Calculated properties

Compound, Space group, System, Method, Result
BaPrAlO4, I4mm, -, ωB97X, average volume per atom 13.6 Å^3/atom
titanium copper arsenide TiCu₅As, No. 123, with the lattice vectors of TiNi₅As, r²SCAN, avg. NN distance rNN 2.406 angstrom; average first-shell bond length around the Cu site 2.512 angstrom
Mn-Co compound Mn₃Co₅, No. 25, +3% equibiaxial strain in (001), r²SCAN, electronic density of states near the Fermi level (within about 0.2 eV) 0.964 states/eV per atom; DOS spin polarization near EF -18.70 %; largest on-site spin moment 3.224 μ_B
Cu3PTe4, I-42m, -, HSE06, theoretical band-gap energy 0.00 eV
SiSn, No. 186, +1% equibiaxial strain in (0001), WC, min. optical phonon freq. at Γ (imag. as negative) 45.27 cm-1
Mn-Pt-Zn compound MnPtZn₂, No. 123, under an applied pressure of 2.5 GPa, HSE06, theoretical band-gap energy 0.00 eV
Zn4STe3, R3m, -, HSE06, theoretical minimum direct band gap 1.449 eV
sodium hydrogen selenide, No. 129, -, rev-vdW-DF2, hole effective mass mh* harmonically averaged over directions 1.113 m_e; median photon energy hν for optical transitions 6.231 eV
iridium gallium carbide Ir₃GaC, No. 221, -, PBEsol, average volume per atom 13.3 Å^3/atom
tungsten vanadium carbide WV₂C, No. 63, -, WC, electronic density of states near the Fermi level (within about 0.2 eV) 0.484 states/eV per atom
Ru-Ir-Cu-Al compound RuIrCu₂Al₂, No. 42, -, r²SCAN, average volume per atom 13.5 Å^3/atom
rubidium niobium bromide Rb₂NbBr₆, No. 225, -, rSCAN, formation energy -1.61 eV/atom